According to r²SCAN, a neutral Ru-on-Al antisite (site 1 of 3) in Ru4FeAl5 [P4/mmm] (40-atom cell) has a mean outward NN displacement Δr around the defect of 0.015 Å and a maximum change in position of a host atom of 0.057 Å.

According to r²SCAN, a neutral Mg monovacancy (VMg) in MgB2S4 [#87] (supercell size: 56 atoms) has a mean outward NN displacement Δr around the defect of 0.013 Å and a maximum change in position of a host atom of 0.035 Å.

According to r²SCAN, a neutral Zn antisite on the Si site (ZnSi) in Ag2ZnSiTe4 [#121] (supercell size: 32 atoms) has a mean outward NN displacement Δr around the defect of 0.072 Å and a maximum change in position of a host atom of 0.157 Å.

At the r²SCAN level, a neutral vanadium antisite on the Cr site in TiV2Cr [#123] (supercell size: 32 atoms) shows a mean outward NN displacement Δr around the defect of 0.046 Å and a maximum change in position of a host atom of 0.060 Å.

At the r²SCAN level, a neutral Sb-on-Ga antisite in Nb5GaSb2 [C2/c] (32-atom cell) shows a mean outward NN displacement Δr around the defect of 0.072 Å and a maximum change in position of a host atom of 0.086 Å.

According to r²SCAN, a neutral Co monovacancy (VCo) in ZrTaCo4 [#216] (supercell size: 24 atoms) has a mean outward NN displacement Δr around the defect of -0.011 Å and a maximum change in position of a host atom of 0.190 Å.

According to r²SCAN, a neutral Cu vacancy (next to 2 Cu, 4 In and 6 Ni) in Ni5Cu3In4 [P2/m] (24-atom cell) has a mean outward NN displacement Δr around the defect of 0.012 Å and a maximum change in position of a host atom of 0.154 Å.

At the r²SCAN level, a neutral Ni antisite on the Co site (NiCo) in CoNi2Cu [#123] (supercell size: 32 atoms) shows a mean outward NN displacement Δr around the defect of 0.001 Å and a maximum change in position of a host atom of 0.011 Å.

According to PBEsol, a neutral Se antisite on the Te site (SeTe) (next to 1 Cd and 5 Pb) in Pb5CdSe3Te3 [#1] (supercell size: 24 atoms) has a mean outward NN displacement Δr around the defect of -0.102 Å and a maximum change in position of a host atom of 0.163 Å.

At the r²SCAN level, a neutral Al antisite on the In site (AlIn) (next to 4 As) in In3AlAs3Sb [#6] (supercell size: 32 atoms) shows a mean outward NN displacement Δr around the defect of -0.145 Å and a maximum change in position of a host atom of 0.146 Å.

At the r²SCAN level, a neutral Cr monovacancy (VCr) (12-fold site) in MoCr2 [#194] (supercell size: 36 atoms) shows a mean outward NN displacement Δr around the defect of -0.063 Å and a maximum change in position of a host atom of 0.178 Å.

According to r²SCAN, a neutral As monovacancy (VAs) (site 2 of 6) in InGaAl4As6 [#8] (supercell size: 36 atoms) has a mean outward NN displacement Δr around the defect of -0.239 Å and a maximum change in position of a host atom of 0.955 Å.

At the r²SCAN level, a neutral In antisite on the P site (InP) (next to 4 Ga) in InGa3P3Sb [#6] (supercell size: 32 atoms) shows a mean outward NN displacement Δr around the defect of 0.178 Å and a maximum change in position of a host atom of 0.276 Å.

At the r²SCAN level, a neutral Co monovacancy (VCo) (9-fold site) in Hf3Co3Ga [#63] (supercell size: 42 atoms) shows a mean outward NN displacement Δr around the defect of -0.017 Å and a maximum change in position of a host atom of 0.237 Å.

At the r²SCAN level, a neutral La vacancy in LaAgGa6 [P4/mmm] (32-atom cell) shows a mean outward NN displacement Δr around the defect of -0.023 Å and a maximum change in position of a host atom of 0.042 Å.

At the r²SCAN level, a neutral Si monovacancy (VSi) in Na2MnSiSe4 [#81] (supercell size: 32 atoms) shows a mean outward NN displacement Δr around the defect of 0.148 Å and a maximum change in position of a host atom of 1.276 Å.

At the r²SCAN level, a neutral Si antisite on the Al site (SiAl) in LaAl2Si2 [#139] (supercell size: 45 atoms) shows a mean outward NN displacement Δr around the defect of -0.045 Å and a maximum change in position of a host atom of 0.061 Å.

According to r²SCAN, a neutral Cu-on-Si antisite in Cu2MnSiS4 [I-42m] (32-atom cell) has a mean outward NN displacement Δr around the defect of 0.103 Å and a maximum change in position of a host atom of 0.115 Å.

According to r²SCAN, a neutral Mg vacancy in Mg2HfO4 [Fd-3m] (28-atom cell) has a mean outward NN displacement Δr around the defect of 0.199 Å and a maximum change in position of a host atom of 0.253 Å.

According to r²SCAN, a neutral Cd vacancy (site 1 of 2) in Mg3Cd3Zn2O8 [Amm2] (32-atom cell) has a mean outward NN displacement Δr around the defect of 0.090 Å and a maximum change in position of a host atom of 0.160 Å.

At the r²SCAN level, a neutral Si antisite on the Mg site (SiMg) in MgRuCoSi [#216] (supercell size: 32 atoms) shows a mean outward NN displacement Δr around the defect of -0.098 Å and a maximum change in position of a host atom of 0.105 Å.

At the r²SCAN level, a neutral Zn monovacancy (VZn) (site 2 of 4) in Zn7S6Se [#44] (supercell size: 28 atoms) shows a mean outward NN displacement Δr around the defect of -0.028 Å and a maximum change in position of a host atom of 0.092 Å.

At the r2SCAN+D3(BJ) level, a neutral Mo monovacancy (VMo) in WMoS3Se [#8] (supercell size: 36 atoms) shows a mean outward NN displacement Δr around the defect of 0.017 Å and a maximum change in position of a host atom of 0.108 Å.

According to r²SCAN, a neutral Ni monovacancy (VNi) (next to 4 Ge and 8 Ni) in TiNi6Ge [#123] (supercell size: 32 atoms) has a mean outward NN displacement Δr around the defect of -0.022 Å and a maximum change in position of a host atom of 0.035 Å.

At the r²SCAN level, a neutral Te monovacancy (VTe) (site 5 of 7) in HgZn6Te7 [#1] (supercell size: 28 atoms) shows a mean outward NN displacement Δr around the defect of -0.078 Å and a maximum change in position of a host atom of 1.253 Å.

At the r²SCAN level, a neutral Cu vacancy (next to 10 Cu and 2 Zn) in Cu7Zn [Fm-3m] (32-atom cell) shows a mean outward NN displacement Δr around the defect of -0.029 Å and a maximum change in position of a host atom of 0.070 Å.

At the PBEsol level, a neutral In antisite on the Au site (InAu) (next to 5 In and 3 Sb) in Au4In4Bi3Sb [#8] (supercell size: 36 atoms) shows a mean outward NN displacement Δr around the defect of 0.119 Å and a maximum change in position of a host atom of 0.137 Å.

According to r2SCAN+rVV10, a neutral Ge monovacancy (VGe) (site 2 of 2) in Ge2BiGaTe5 [#160] (supercell size: 36 atoms) has a mean outward NN displacement Δr around the defect of 0.006 Å and a maximum change in position of a host atom of 0.388 Å.

At the r²SCAN level, a neutral Na antisite on the Hg site (NaHg) in NaHgSe [#12] (supercell size: 24 atoms) shows a mean outward NN displacement Δr around the defect of 0.317 Å and a maximum change in position of a host atom of 0.772 Å.

At the HSE06 level, a neutral Se antisite on the Sb site (SeSb) in beta-KP2SbSe6 [#4] (supercell size: 40 atoms) shows a mean outward NN displacement Δr around the defect of 0.018 Å and a maximum change in position of a host atom of 0.211 Å.

At the r²SCAN level, a neutral P antisite on the Al site (PAl) (site 5 of 5) in GaAl5P3As3 [#25] (supercell size: 24 atoms) shows a mean outward NN displacement Δr around the defect of 0.054 Å and a maximum change in position of a host atom of 0.062 Å.

According to r²SCAN, a neutral Si monovacancy (VSi) (next to 4 Hf, 1 Si and 4 Ta) in Hf2Ta3Si4 [#14] (supercell size: 36 atoms) has a mean outward NN displacement Δr around the defect of -0.018 Å and a maximum change in position of a host atom of 0.094 Å.